Task: estimate the PET-MAD-S 1.6 (machine-learned potential) result for a neutral missing germanium atom in SnBa2Ge in P2_1/m (32-atom cell, from the pure elements).
Answer: defect formation enthalpy ΔH_f 1.69 eV

Q: What does HSE give for Y substituting for Nb in ilmenite-type LiNbO3 in R-3 (1 in 8)?
A: The mean distance between the dopant and its 6 nearest neighbours is 2.259 angstrom.

Task: estimate the GGA-PBEsol result for an α-PbO2(010) slab (8.9 Å film).
Answer: EA 7.01 eV

Q: What does PET-OMat-S (machine-learned potential) give for an AuHf4S8(001) slab in F-43m (10.4 Å film)?
A: The surface energy γ is 0.28 J m⁻².

Q: What does r²SCAN+SOC give for the (001) surface of Ag4SiO4 in P42/n (9.3 Å film) (remark: doubtful: it includes the strain energy of another functional's geometry)?
A: The surface energy γ is 0.75 J m⁻².

Task: estimate the r²SCAN result for a silicon substitutional on bismuth in BiSnAu2 in P-6m2 (1 in 8).
Answer: DOS within ~0.4 eV of E_F 0.403 states/eV per atom

Q: What does r²SCAN give for CuNi3La2As4 in P-4m2?
A: The DOS within ~0.4 eV of E_F is 0.375 states/eV per atom.

Task: estimate the HISS result for the (110) surface of V5Mo3 in P4/mmm (4.3 Å film).
Answer: DOS within ~0.2 eV of E_F 1.033 states/eV per atom

Q: What does GGA-PBEsol give for Ta2Nb5 in I4/mmm?
A: The c33 is 273.3 GPa, the c44 is 23.41 GPa, the Poisson's ratio (Voigt–Reuss–Hill average) is 0.408, the speed of sound (longitudinal, polycrystalline) is 4.623 km s⁻¹, the transverse sound velocity v_t of the polycrystalline aggregate is 1.822 km s⁻¹ and the Θ_D (elastic) is 236.5 K.

Task: estimate the rVV10 result for InGaSe3 in P21/m (remark: doubtful: the gap is so narrow that the bands may be inverted).
Answer: CBM effective mass 0.10 m0

Q: What does HISS give for the (110) surface of Ga2GeSe in I-42d (4.0 Å film)?
A: The calculated band gap E_g is 2.19 eV.

Q: What does MACE-MPA-0 (machine-learned potential) give for the (110) surface of MgZrIrIn in F-43m (9.3 Å film)?
A: The surface energy γ is 1.13 J m⁻².

Q: What does optPBE-vdW give for SnAg2GeTe4 in Fmm2?
A: The DOS within ~0.4 eV of E_F is 0.210 states/eV per atom.

Q: What does r²SCAN give for a selenium substitutional on chlorine in CdFrCl3 in P6_3/mmc (1 in 18)?
A: The net spin magnetic moment per cell is 0.999 μ_B and the maximum atom-resolved spin moment is 0.532 μ_B.

Q: What does HSE give for a BiSc5Se4(100) slab in Immm (7.8 Å film)?
A: The calculated band gap E_g is 0.00 eV.

Task: estimate the r²SCAN+D3(BJ)-ATM result for a magnesium substitutional on hafnium (15-fold site) in AlHf3N in Cmcm (1 in 18).
Answer: ΔE_sub 1.69 eV